Al-site Bi in aluminum nitride (neutral) was studied in HSE06, where its radial distance R of the 3 nearest N atoms from Bi equals 2.19 Å, its harmonic bismuth–nitrogen stretch constant for the 3 closest nitrogen atoms equals 11.3 eV/Å², its distance between Bi and its 4th closest N neighbour equals 2.48 Å and its Bi–N stretching force constant for the 4th nearest N atom equals 2.7 eV/Å².